DFT results

Q: What does one-shot HSE06 on r2SCAN+rVV10 orbitals and geometries give for a freestanding ZrO2 membrane with (011) faces and 12 cation layers, derived from the polar oIII polymorph (Pca2_1) (polar c axis, OH⁻ groups added to the positive face and H⁺ ions to the negative face, 1 of each per 38 Å² surface cell) (remark: not checked against measurements; the bare film is only metastable)?
A: The H2O adsorption energy per pair of charges placed on the faces, relative to the clean slab (negative if exothermic) is -3.416 eV.

Task: estimate the HSE06 on r2SCAN+rVV10 geometries result for a free-standing (001) film of 6 cation layers cut from polar orthorhombic (Pca21) Hf0.5Zr0.5O2 (polar axis c, Hf and Zr in alternate planes, with 1 × (F⁻ added on the positive face and H⁺ added on the negative face) per 26 Å² cell) (remark: not checked against measurements; rough, as the bare film leaves this phase).
Answer: HF adsorption energy per pair of charges placed on the faces, relative to the clean slab (negative if exothermic) -0.635 eV

Q: What does r2SCAN on r2SCAN+rVV10 geometries give for a freestanding HfO2 membrane with (011) faces and 8 cation layers, derived from the polar oIII polymorph (Pca2_1) (polar c axis, OH⁻ groups added to the positive face and H⁺ ions to the negative face, 2 of each per 37 Å² surface cell) (remark: not checked against measurements; includes the effect of the field from its faces' net charge; the bare film is only metastable; it may have no barrier to the lower form; only metastable)?
A: The H2O adsorption energy per pair of charges placed on the faces, relative to the clean slab (negative if exothermic) is -1.723 eV.